Simulation summary

Task: estimate the r2SCAN result for Mg6IrAg5 in Immm.
Answer: V/N 17.4 Å³/atom

Q: What does r2SCAN give for ZrTi3Ir4 in P4/mmm?
A: The V/N is 15.6 Å³/atom.

Task: estimate the r²SCAN+rVV10 result for C22H18CuN10O14S4 in P-1, No. 2.
Answer: V/N 10.7 Å³/atom

Q: What does r2SCAN give for MnRh2Sc in P4/mmm, No. 123?
A: The V/N is 15.2 Å³/atom.

Task: estimate the r²SCAN+rVV10 result for AgAsCl6K2 in R-3, No. 148.
Answer: V/N 25.9 Å³/atom

Task: estimate the r2SCAN result for Ni3Cu in I4/mmm.
Answer: V/N 10.7 Å³/atom

Task: estimate the r2SCAN result for FePtSc2 in P4/mmm, No. 123.
Answer: V/N 17.1 Å³/atom

Q: What does r2SCAN give for Ag4F7Rh in C2/m, No. 12?
A: The V/N is 14.0 Å³/atom.